crystal  symmetry  system  method  remark  electron effective mass [m_e]
Sr2AuAsO6  C2/m, No. 12  ε_biax = -1.5% in the (010) plane  r2SCAN  doubtful  3.28
InGe3O6H3  R3m  -  PBEsol  -  1.36
Mg2CdZnS4  P3m1, No. 156  -  PBEsol  -  0.20
Cs2SiH6  Fm-3m  +1% uniaxial strain along [001]  MS2  -  0.45